Task: estimate the DD-RSH-CAM result for a potassium interstitial in α-AlF3 (space group R-3c).
Answer: d_NN(K–F) at q = +1 2.35 Å and d_NN(K–F) at q = 0 2.33 Å